Relaxed structures from a DFT study of Mg at the Σ11 (332)[1-10] symmetric tilt grain boundary in fcc Cu

They can include metastable forms and reference structures, such as a clean host or a free molecule. Learned potentials proposed many of the starting structures, and made any amorphous part.

A periodic cell (Cu247Mg), relaxed in r2SCAN with the first 40 atoms held:
248
Lattice="10.1135 0 0 5.0567 11.8591 0 0 0 24.1077" pbc="T T T"
Cu 1.264 0.145 0.593
Cu 3.793 0.145 0.593
Cu 6.321 0.145 0.593
Cu 8.849 0.145 0.593
Cu 2.528 2.314 0.646
Cu 5.057 2.314 0.646
Cu 7.585 2.314 0.646
Cu 10.113 2.314 0.646
Cu 3.793 4.415 1.07
Cu 6.321 4.415 1.07
Cu 8.849 4.415 1.07
Cu 11.377 4.415 1.07
Cu 5.057 6.715 1.414
Cu 7.585 6.715 1.414
Cu 10.113 6.715 1.414
Cu 12.641 6.715 1.414
Cu 6.321 8.959 1.498
Cu 8.849 8.959 1.498
Cu 11.377 8.959 1.498
Cu 13.906 8.959 1.498
Cu 3.793 3.03 22.609
Cu 6.321 3.03 22.609
Cu 8.849 3.03 22.609
Cu 11.377 3.03 22.609
Cu 2.528 0.786 22.694
Cu 5.057 0.786 22.694
Cu 7.585 0.786 22.694
Cu 10.113 0.786 22.694
Cu 6.321 10.344 23.037
Cu 8.849 10.344 23.037
Cu 11.377 10.344 23.037
Cu 13.906 10.344 23.037
Cu 3.793 6.074 23.515
Cu 6.321 6.074 23.515
Cu 8.849 6.074 23.515
Cu 11.377 6.074 23.515
Cu 5.057 8.244 23.462
Cu 7.585 8.244 23.462
Cu 10.113 8.244 23.462
Cu 12.641 8.244 23.462
Cu 5.057 10.942 2.356
Cu 7.586 10.944 2.36
Cu 10.114 10.944 2.361
Cu 12.641 10.943 2.36
Cu 1.265 1.299 2.695
Cu 3.794 1.299 2.698
Cu 6.321 1.299 2.698
Cu 8.849 1.299 2.695
Cu 2.529 3.441 2.981
Cu 5.057 3.44 2.982
Cu 7.585 3.44 2.981
Cu 10.114 3.441 2.979
Cu 3.793 5.64 3.291
Cu 6.321 5.64 3.291
Cu 8.85 5.641 3.291
Cu 11.378 5.641 3.291
Cu 5.058 7.872 3.572
Cu 7.587 7.872 3.575
Cu 10.114 7.874 3.576
Cu 12.641 7.872 3.575
Cu 6.321 9.922 4.173
Cu 8.849 9.926 4.179
Cu 11.377 9.926 4.18
Cu 13.905 9.922 4.173
Cu 2.528 0.215 4.612
Cu 5.056 0.215 4.616
Cu 7.584 0.215 4.612
Cu 10.113 0.211 4.602
Cu 1.264 2.394 4.913
Cu 3.793 2.395 4.918
Cu 6.32 2.395 4.918
Cu 8.848 2.394 4.913
Cu 2.529 4.575 5.202
Cu 5.057 4.576 5.204
Cu 7.586 4.575 5.202
Cu 10.114 4.576 5.2
Cu 3.795 6.767 5.507
Cu 6.322 6.767 5.507
Cu 8.852 6.768 5.511
Cu 11.379 6.768 5.511
Cu 5.058 8.877 6.009
Cu 7.588 8.879 6.014
Cu 10.115 8.882 6.019
Cu 12.641 8.879 6.014
Cu 6.322 10.979 6.518
Cu 8.85 10.988 6.535
Cu 11.379 10.988 6.535
Cu 13.907 10.979 6.518
Cu 2.53 1.323 6.84
Cu 5.059 1.323 6.845
Cu 7.587 1.323 6.84
Cu 10.115 1.312 6.819
Cu 3.796 3.507 7.13
Cu 6.324 3.506 7.13
Cu 8.853 3.505 7.123
Cu 11.381 3.506 7.124
Cu 2.537 5.685 7.421
Cu 5.06 5.683 7.429
Cu 7.583 5.685 7.421
Cu 10.117 5.681 7.426
Cu 3.796 7.833 7.843
Cu 6.322 7.832 7.843
Cu 8.853 7.832 7.851
Cu 11.378 7.832 7.852
Cu 5.058 9.869 8.47
Cu 7.588 9.872 8.472
Cu 10.114 9.879 8.479
Cu 12.641 9.873 8.472
Cu 1.267 0.232 8.726
Cu 8.85 0.233 8.725
Cu 3.793 0.257 8.757
Cu 6.324 0.258 8.757
Cu 10.118 2.444 9.031
Cu 2.533 2.474 9.063
Cu 5.061 2.468 9.065
Cu 7.59 2.473 9.063
Cu 8.837 4.622 9.342
Cu 11.396 4.622 9.343
Cu 3.8 4.612 9.356
Cu 6.318 4.612 9.355
Cu 5.058 6.832 9.671
Cu 7.577 6.83 9.664
Cu 10.115 6.814 9.671
Cu 12.653 6.831 9.665
Cu 3.792 8.796 10.576
Cu 6.321 8.795 10.577
Cu 8.852 8.786 10.578
Cu 11.375 8.787 10.577
Cu 5.059 11.034 10.63
Cu 7.596 11.024 10.635
Cu 10.115 11.042 10.639
Cu 12.635 11.024 10.635
Cu 1.314 1.419 10.909
Cu 8.814 1.419 10.908
Cu 3.813 1.491 10.973
Cu 6.315 1.491 10.973
Cu 2.579 3.59 11.43
Cu 5.061 3.601 11.423
Cu 7.543 3.592 11.428
Mg 10.117 3.56 11.486
Cu 3.801 5.786 11.456
Cu 6.317 5.786 11.456
Cu 8.829 5.831 11.462
Cu 11.403 5.831 11.463
Cu 6.319 11.703 12.638
Cu 8.847 11.702 12.64
Cu 11.381 11.701 12.639
Cu 13.909 11.703 12.638
Cu 5.057 9.538 12.709
Cu 7.584 9.539 12.71
Cu 10.114 9.542 12.709
Cu 12.644 9.539 12.71
Cu 3.79 7.44 13.129
Cu 6.322 7.44 13.129
Cu 8.849 7.456 13.151
Cu 11.377 7.456 13.152
Cu 2.524 5.151 13.473
Cu 5.058 5.15 13.471
Cu 7.592 5.151 13.473
Cu 10.115 5.213 13.515
Cu 3.8 2.913 13.593
Cu 6.318 2.913 13.592
Cu 1.293 2.946 13.727
Cu 8.825 2.947 13.726
Cu 2.531 0.901 14.411
Cu 5.058 0.906 14.408
Cu 7.584 0.902 14.411
Cu 10.114 0.916 14.406
Cu 6.319 10.561 14.754
Cu 8.849 10.556 14.754
Cu 11.378 10.556 14.755
Cu 13.908 10.561 14.754
Cu 5.057 8.419 15.043
Cu 7.579 8.421 15.052
Cu 10.113 8.42 15.06
Cu 12.648 8.421 15.052
Cu 3.797 6.225 15.36
Cu 6.317 6.225 15.36
Cu 8.838 6.233 15.383
Cu 11.389 6.233 15.383
Cu 2.543 4.019 15.68
Cu 5.058 4.003 15.652
Cu 7.573 4.019 15.68
Cu 10.115 4.024 15.691
Cu 1.266 1.94 16.236
Cu 3.793 1.938 16.228
Cu 6.323 1.938 16.227
Cu 8.849 1.94 16.236
Cu 5.058 11.648 16.667
Cu 7.586 11.644 16.669
Cu 10.115 11.644 16.667
Cu 12.644 11.645 16.668
Cu 6.321 9.466 16.979
Cu 8.85 9.465 16.982
Cu 11.381 9.465 16.981
Cu 13.91 9.467 16.979
Cu 5.057 7.287 17.275
Cu 7.58 7.286 17.282
Cu 10.114 7.284 17.285
Cu 12.647 7.286 17.282
Cu 3.798 5.098 17.596
Cu 6.318 5.098 17.596
Cu 8.848 5.097 17.607
Cu 11.381 5.097 17.607
Cu 2.53 2.975 18.083
Cu 5.057 2.975 18.077
Cu 7.584 2.975 18.083
Cu 10.114 2.974 18.088
Cu 1.264 0.865 18.587
Cu 3.792 0.866 18.585
Cu 6.32 0.866 18.585
Cu 8.849 0.865 18.587
Cu 5.057 10.534 18.897
Cu 7.585 10.533 18.898
Cu 10.114 10.532 18.898
Cu 12.643 10.533 18.898
Cu 8.848 8.35 19.197
Cu 3.792 8.352 19.196
Cu 6.319 8.352 19.196
Cu 11.377 8.35 19.197
Cu 5.056 6.173 19.508
Cu 7.583 6.171 19.511
Cu 10.113 6.17 19.514
Cu 12.643 6.171 19.511
Cu 3.793 4.011 19.925
Cu 6.32 4.011 19.925
Cu 8.848 4.01 19.931
Cu 11.378 4.01 19.931
Cu 2.529 1.957 20.531
Cu 5.057 1.958 20.53
Cu 7.584 1.957 20.53
Cu 10.113 1.957 20.532
Cu 6.322 11.587 20.811
Cu 8.851 11.587 20.81
Cu 11.379 11.587 20.81
Cu 13.907 11.587 20.811
Cu 5.057 9.388 21.124
Cu 7.585 9.388 21.124
Cu 10.114 9.388 21.124
Cu 12.642 9.388 21.124
Cu 3.793 7.245 21.419
Cu 6.321 7.245 21.418
Cu 8.85 7.245 21.419
Cu 11.379 7.245 21.419
Cu 2.529 5.018 21.749
Cu 5.057 5.019 21.747
Cu 7.584 5.018 21.749
Cu 10.114 5.018 21.751

A periodic cell (Cu247Mg), relaxed in r2SCAN with the first 40 atoms held:
248
Lattice="10.1135 0 0 5.0567 11.8591 0 0 0 24.1077" pbc="T T T"
Cu 1.264 0.145 0.593
Cu 3.793 0.145 0.593
Cu 6.321 0.145 0.593
Cu 8.849 0.145 0.593
Cu 2.528 2.314 0.646
Cu 5.057 2.314 0.646
Cu 7.585 2.314 0.646
Cu 10.113 2.314 0.646
Cu 3.793 4.415 1.07
Cu 6.321 4.415 1.07
Cu 8.849 4.415 1.07
Cu 11.377 4.415 1.07
Cu 5.057 6.715 1.414
Cu 7.585 6.715 1.414
Cu 10.113 6.715 1.414
Cu 12.641 6.715 1.414
Cu 6.321 8.959 1.498
Cu 8.849 8.959 1.498
Cu 11.377 8.959 1.498
Cu 13.906 8.959 1.498
Cu 3.793 3.03 22.609
Cu 6.321 3.03 22.609
Cu 8.849 3.03 22.609
Cu 11.377 3.03 22.609
Cu 2.528 0.786 22.694
Cu 5.057 0.786 22.694
Cu 7.585 0.786 22.694
Cu 10.113 0.786 22.694
Cu 6.321 10.344 23.037
Cu 8.849 10.344 23.037
Cu 11.377 10.344 23.037
Cu 13.906 10.344 23.037
Cu 3.793 6.074 23.515
Cu 6.321 6.074 23.515
Cu 8.849 6.074 23.515
Cu 11.377 6.074 23.515
Cu 5.057 8.244 23.462
Cu 7.585 8.244 23.462
Cu 10.113 8.244 23.462
Cu 12.641 8.244 23.462
Cu 5.056 10.945 2.359
Cu 7.587 10.945 2.36
Cu 10.114 10.945 2.365
Cu 12.642 10.945 2.365
Cu 1.264 1.3 2.697
Cu 3.794 1.299 2.7
Cu 6.321 1.296 2.704
Cu 8.848 1.299 2.7
Cu 2.528 3.443 2.981
Cu 5.059 3.443 2.978
Cu 7.583 3.443 2.978
Cu 10.113 3.442 2.981
Cu 3.791 5.643 3.29
Cu 6.321 5.643 3.288
Cu 8.851 5.643 3.29
Cu 11.378 5.645 3.293
Cu 5.054 7.877 3.571
Cu 7.589 7.877 3.571
Cu 10.115 7.883 3.573
Cu 12.641 7.884 3.573
Cu 6.32 9.921 4.163
Cu 8.847 9.935 4.184
Cu 11.377 9.937 4.186
Cu 13.906 9.935 4.184
Cu 2.529 0.219 4.615
Cu 5.054 0.217 4.631
Cu 7.585 0.217 4.631
Cu 10.111 0.219 4.614
Cu 1.263 2.4 4.915
Cu 3.8 2.406 4.91
Cu 6.32 2.4 4.92
Cu 8.839 2.406 4.91
Cu 2.527 4.578 5.205
Cu 5.057 4.583 5.2
Cu 7.585 4.583 5.2
Cu 10.115 4.579 5.205
Cu 3.789 6.774 5.502
Cu 6.322 6.774 5.498
Cu 8.855 6.774 5.502
Cu 11.379 6.778 5.507
Cu 5.054 8.884 6.01
Cu 7.589 8.884 6.01
Cu 10.114 8.898 6.017
Cu 12.642 8.898 6.017
Cu 6.32 10.97 6.501
Cu 8.838 10.993 6.567
Cu 11.377 10.993 6.561
Cu 13.916 10.993 6.567
Cu 2.555 1.35 6.824
Cu 10.09 1.35 6.823
Cu 5.065 1.335 6.851
Cu 7.579 1.335 6.851
Cu 3.802 3.523 7.131
Cu 6.324 3.521 7.129
Cu 8.845 3.523 7.131
Cu 11.38 3.504 7.141
Cu 2.527 5.687 7.425
Cu 5.06 5.697 7.42
Cu 7.587 5.697 7.42
Cu 10.12 5.687 7.425
Cu 3.784 7.828 7.828
Cu 6.322 7.836 7.825
Cu 8.861 7.828 7.828
Cu 11.379 7.843 7.838
Cu 5.036 9.832 8.517
Cu 7.606 9.832 8.517
Cu 10.118 9.871 8.513
Cu 12.637 9.871 8.512
Mg 1.265 0.275 8.806
Cu 3.845 0.269 8.781
Cu 6.322 0.27 8.777
Cu 8.799 0.269 8.779
Cu 2.552 2.533 9.088
Cu 5.065 2.491 9.073
Cu 7.583 2.491 9.072
Cu 10.097 2.533 9.088
Cu 6.323 4.641 9.347
Cu 3.809 4.658 9.351
Cu 8.837 4.658 9.351
Cu 11.38 4.652 9.359
Cu 5.062 6.871 9.663
Cu 7.581 6.871 9.662
Cu 10.115 6.859 9.665
Cu 12.642 6.859 9.665
Cu 3.783 8.785 10.636
Cu 6.32 8.815 10.623
Cu 8.857 8.785 10.637
Cu 11.377 8.799 10.623
Cu 5.013 11.016 10.699
Cu 7.628 11.015 10.7
Cu 10.126 11.057 10.669
Cu 12.631 11.057 10.668
Cu 3.786 1.524 10.987
Cu 6.328 1.527 10.993
Cu 8.87 1.524 10.986
Cu 1.272 1.591 11.086
Cu 5.06 3.639 11.396
Cu 7.589 3.639 11.395
Cu 2.541 3.671 11.407
Cu 10.107 3.67 11.406
Cu 6.322 5.82 11.446
Cu 3.801 5.836 11.451
Cu 8.844 5.836 11.451
Cu 11.379 5.841 11.456
Cu 10.113 9.569 12.739
Cu 12.641 9.57 12.738
Cu 6.319 11.712 12.655
Cu 8.857 11.743 12.669
Cu 11.376 11.741 12.667
Cu 13.895 11.743 12.669
Cu 5.054 9.555 12.756
Cu 7.586 9.554 12.756
Cu 3.787 7.461 13.141
Cu 6.318 7.451 13.137
Cu 8.85 7.46 13.141
Cu 11.375 7.469 13.142
Cu 1.266 2.929 13.546
Cu 3.793 2.912 13.534
Cu 6.323 2.909 13.527
Cu 8.852 2.913 13.535
Cu 2.529 5.169 13.46
Cu 5.057 5.157 13.456
Cu 7.585 5.157 13.456
Cu 10.112 5.169 13.46
Cu 2.523 0.939 14.422
Cu 5.057 0.942 14.434
Cu 7.584 0.942 14.434
Cu 10.118 0.938 14.422
Cu 6.319 10.574 14.775
Cu 8.847 10.576 14.773
Cu 11.376 10.576 14.772
Cu 13.905 10.576 14.773
Cu 5.057 8.42 15.059
Cu 7.582 8.42 15.059
Cu 10.111 8.426 15.058
Cu 12.641 8.426 15.057
Cu 3.793 6.217 15.352
Cu 6.32 6.213 15.351
Cu 8.847 6.217 15.353
Cu 11.376 6.22 15.354
Cu 2.53 3.987 15.623
Cu 5.058 3.981 15.62
Cu 7.586 3.982 15.62
Cu 10.113 3.988 15.623
Cu 1.264 1.941 16.248
Cu 3.79 1.939 16.25
Cu 6.321 1.939 16.256
Cu 8.852 1.939 16.25
Cu 5.057 11.649 16.681
Cu 7.585 11.649 16.68
Cu 10.113 11.647 16.683
Cu 12.642 11.647 16.683
Cu 6.322 9.463 16.987
Cu 8.85 9.463 16.986
Cu 11.378 9.463 16.986
Cu 13.908 9.463 16.985
Cu 5.057 7.273 17.271
Cu 7.584 7.273 17.271
Cu 10.113 7.275 17.271
Cu 12.642 7.275 17.271
Cu 3.795 5.08 17.571
Cu 6.322 5.078 17.57
Cu 8.85 5.08 17.571
Cu 11.379 5.081 17.571
Cu 2.528 2.974 18.087
Cu 5.056 2.974 18.087
Cu 7.586 2.974 18.087
Cu 10.114 2.975 18.087
Cu 1.263 0.865 18.598
Cu 3.791 0.864 18.598
Cu 6.32 0.864 18.599
Cu 8.848 0.864 18.599
Cu 5.056 10.528 18.904
Cu 7.585 10.528 18.904
Cu 10.113 10.527 18.905
Cu 12.642 10.527 18.905
Cu 3.791 8.341 19.193
Cu 6.319 8.341 19.193
Cu 8.847 8.341 19.193
Cu 11.376 8.341 19.193
Cu 5.056 6.159 19.494
Cu 7.584 6.159 19.495
Cu 10.113 6.159 19.494
Cu 12.641 6.159 19.494
Cu 3.792 4.011 19.925
Cu 6.32 4.01 19.925
Cu 8.849 4.011 19.925
Cu 11.377 4.011 19.926
Cu 2.528 1.959 20.536
Cu 5.056 1.959 20.536
Cu 7.584 1.959 20.536
Cu 10.113 1.959 20.536
Cu 6.322 11.583 20.814
Cu 8.85 11.583 20.815
Cu 11.378 11.583 20.815
Cu 13.907 11.583 20.815
Cu 5.057 9.381 21.125
Cu 7.585 9.381 21.125
Cu 10.113 9.38 21.125
Cu 12.642 9.38 21.125
Cu 3.793 7.236 21.412
Cu 6.322 7.236 21.412
Cu 8.85 7.236 21.411
Cu 11.378 7.236 21.412
Cu 2.529 5.017 21.747
Cu 5.057 5.017 21.747
Cu 7.585 5.017 21.747
Cu 10.114 5.017 21.747

A periodic cell (Cu247Mg), relaxed in r2SCAN with the first 40 atoms held:
248
Lattice="10.1135 0 0 5.0567 11.8591 0 0 0 24.1077" pbc="T T T"
Cu 1.264 0.145 0.593
Cu 3.793 0.145 0.593
Cu 6.321 0.145 0.593
Cu 8.849 0.145 0.593
Cu 2.528 2.314 0.646
Cu 5.057 2.314 0.646
Cu 7.585 2.314 0.646
Cu 10.113 2.314 0.646
Cu 3.793 4.415 1.07
Cu 6.321 4.415 1.07
Cu 8.849 4.415 1.07
Cu 11.377 4.415 1.07
Cu 5.057 6.715 1.414
Cu 7.585 6.715 1.414
Cu 10.113 6.715 1.414
Cu 12.641 6.715 1.414
Cu 6.321 8.959 1.498
Cu 8.849 8.959 1.498
Cu 11.377 8.959 1.498
Cu 13.906 8.959 1.498
Cu 3.793 3.03 22.609
Cu 6.321 3.03 22.609
Cu 8.849 3.03 22.609
Cu 11.377 3.03 22.609
Cu 2.528 0.786 22.694
Cu 5.057 0.786 22.694
Cu 7.585 0.786 22.694
Cu 10.113 0.786 22.694
Cu 6.321 10.344 23.037
Cu 8.849 10.344 23.037
Cu 11.377 10.344 23.037
Cu 13.906 10.344 23.037
Cu 3.793 6.074 23.515
Cu 6.321 6.074 23.515
Cu 8.849 6.074 23.515
Cu 11.377 6.074 23.515
Cu 5.057 8.244 23.462
Cu 7.585 8.244 23.462
Cu 10.113 8.244 23.462
Cu 12.641 8.244 23.462
Cu 5.057 10.945 2.363
Cu 7.584 10.945 2.359
Cu 10.113 10.945 2.357
Cu 12.643 10.945 2.359
Cu 1.263 1.3 2.697
Cu 3.792 1.304 2.695
Cu 6.322 1.304 2.695
Cu 8.85 1.3 2.697
Cu 2.528 3.444 2.98
Cu 5.056 3.446 2.983
Cu 7.584 3.444 2.98
Cu 10.113 3.444 2.977
Cu 3.793 5.646 3.294
Cu 6.32 5.646 3.294
Cu 8.848 5.643 3.289
Cu 11.378 5.643 3.289
Cu 5.057 7.88 3.575
Cu 7.584 7.878 3.574
Cu 10.113 7.875 3.571
Cu 12.643 7.878 3.574
Cu 6.321 9.932 4.182
Cu 8.848 9.93 4.172
Cu 11.377 9.929 4.172
Cu 13.904 9.932 4.183
Cu 2.524 0.22 4.611
Cu 5.055 0.222 4.605
Cu 7.586 0.22 4.61
Cu 10.112 0.217 4.621
Cu 1.259 2.402 4.912
Cu 3.79 2.402 4.915
Cu 6.319 2.402 4.915
Cu 8.851 2.402 4.912
Cu 2.53 4.58 5.202
Cu 5.056 4.584 5.209
Cu 7.582 4.58 5.202
Cu 10.113 4.579 5.198
Cu 3.795 6.779 5.513
Cu 6.319 6.779 5.513
Cu 8.846 6.769 5.504
Cu 11.381 6.769 5.504
Cu 5.056 8.896 6.019
Cu 7.586 8.891 6.017
Cu 10.113 8.876 5.995
Cu 12.64 8.891 6.017
Cu 6.322 10.992 6.549
Cu 8.843 10.998 6.515
Cu 11.382 10.997 6.515
Cu 13.902 10.991 6.55
Cu 2.517 1.337 6.828
Cu 5.057 1.33 6.832
Cu 7.597 1.337 6.827
Cu 10.113 1.33 6.843
Cu 3.797 3.509 7.133
Cu 6.32 3.509 7.133
Cu 8.851 3.513 7.127
Cu 11.379 3.513 7.127
Cu 2.536 5.685 7.422
Cu 5.058 5.694 7.433
Cu 7.58 5.685 7.422
Cu 10.114 5.682 7.417
Cu 8.843 7.829 7.837
Cu 11.384 7.829 7.836
Cu 3.795 7.859 7.849
Cu 6.319 7.859 7.85
Cu 10.112 9.864 8.38
Cu 5.056 9.898 8.498
Cu 7.607 9.887 8.516
Cu 12.618 9.886 8.518
Cu 3.765 0.284 8.722
Cu 6.348 0.284 8.722
Cu 1.257 0.276 8.762
Cu 8.856 0.276 8.762
Cu 2.526 2.478 9.064
Cu 5.058 2.454 9.074
Cu 7.591 2.478 9.063
Cu 10.115 2.482 9.065
Cu 3.799 4.611 9.354
Cu 6.315 4.61 9.354
Cu 8.847 4.622 9.35
Cu 11.381 4.622 9.35
Cu 7.567 6.819 9.649
Cu 10.113 6.82 9.642
Cu 12.658 6.82 9.649
Cu 5.056 6.842 9.668
Cu 3.793 8.808 10.583
Cu 6.316 8.809 10.582
Mg 10.113 10.995 10.626
Cu 8.826 8.682 10.68
Cu 11.396 8.681 10.681
Cu 5.056 11.073 10.659
Cu 7.534 11.081 10.661
Cu 12.691 11.08 10.662
Cu 1.261 1.536 10.991
Cu 3.775 1.544 11.004
Cu 6.346 1.543 11.003
Cu 8.86 1.536 10.991
Cu 2.52 3.649 11.401
Cu 5.058 3.634 11.403
Cu 7.595 3.649 11.401
Cu 10.114 3.648 11.398
Cu 8.848 5.832 11.448
Cu 11.378 5.832 11.447
Cu 3.794 5.809 11.452
Cu 6.317 5.808 11.453
Cu 5.055 9.569 12.715
Cu 7.586 9.574 12.72
Cu 12.637 9.574 12.72
Cu 6.31 11.751 12.669
Cu 8.826 11.75 12.687
Cu 11.397 11.751 12.688
Cu 13.913 11.751 12.669
Cu 10.112 9.549 12.795
Cu 3.788 7.464 13.121
Cu 6.318 7.464 13.122
Cu 8.843 7.452 13.148
Cu 11.376 7.452 13.148
Cu 1.263 2.913 13.534
Cu 3.791 2.907 13.534
Cu 6.322 2.907 13.534
Cu 8.851 2.913 13.534
Cu 2.525 5.159 13.458
Cu 5.055 5.157 13.46
Cu 7.584 5.159 13.458
Cu 10.111 5.159 13.456
Cu 2.517 0.946 14.449
Cu 5.055 0.937 14.44
Cu 7.594 0.946 14.449
Cu 10.112 0.944 14.444
Cu 6.317 10.573 14.765
Cu 8.845 10.573 14.783
Cu 11.377 10.573 14.783
Cu 13.904 10.574 14.765
Cu 5.054 8.424 15.041
Cu 7.581 8.424 15.05
Cu 12.641 8.423 15.05
Cu 10.111 8.413 15.077
Cu 3.79 6.219 15.346
Cu 6.319 6.219 15.346
Cu 8.847 6.212 15.354
Cu 11.375 6.212 15.354
Cu 2.529 3.981 15.621
Cu 5.057 3.982 15.621
Cu 7.584 3.981 15.621
Cu 10.113 3.981 15.621
Cu 1.262 1.942 16.267
Cu 3.792 1.938 16.261
Cu 6.32 1.938 16.26
Cu 8.85 1.942 16.267
Cu 5.056 11.644 16.683
Cu 7.583 11.644 16.685
Cu 10.113 11.645 16.689
Cu 12.643 11.645 16.686
Cu 6.32 9.46 16.98
Cu 8.848 9.459 16.991
Cu 11.379 9.458 16.991
Cu 13.907 9.46 16.98
Cu 5.055 7.274 17.263
Cu 7.584 7.273 17.267
Cu 10.112 7.267 17.279
Cu 12.641 7.273 17.267
Cu 3.793 5.08 17.567
Cu 6.321 5.08 17.567
Cu 8.849 5.077 17.572
Cu 11.378 5.076 17.572
Cu 2.529 2.975 18.094
Cu 5.056 2.976 18.092
Cu 7.583 2.975 18.094
Cu 10.113 2.976 18.097
Cu 1.262 0.862 18.602
Cu 3.79 0.863 18.602
Cu 6.319 0.863 18.602
Cu 8.848 0.862 18.602
Cu 5.056 10.524 18.903
Cu 7.584 10.525 18.905
Cu 10.113 10.524 18.907
Cu 12.642 10.525 18.905
Cu 3.791 8.34 19.19
Cu 6.319 8.339 19.189
Cu 8.847 8.338 19.195
Cu 11.376 8.338 19.195
Cu 5.055 6.159 19.491
Cu 7.583 6.158 19.493
Cu 10.112 6.155 19.498
Cu 12.641 6.158 19.493
Cu 3.792 4.012 19.928
Cu 6.319 4.012 19.928
Cu 8.848 4.01 19.93
Cu 11.378 4.01 19.93
Cu 2.528 1.958 20.538
Cu 5.056 1.958 20.537
Cu 7.584 1.958 20.538
Cu 10.112 1.958 20.538
Cu 6.321 11.581 20.816
Cu 8.849 11.582 20.816
Cu 11.378 11.581 20.816
Cu 13.907 11.581 20.816
Cu 5.056 9.379 21.124
Cu 7.584 9.379 21.125
Cu 10.113 9.379 21.126
Cu 12.642 9.379 21.125
Cu 3.793 7.235 21.41
Cu 6.321 7.235 21.41
Cu 8.849 7.235 21.413
Cu 11.378 7.235 21.413
Cu 2.529 5.018 21.748
Cu 5.057 5.018 21.747
Cu 7.585 5.018 21.748
Cu 10.113 5.016 21.75
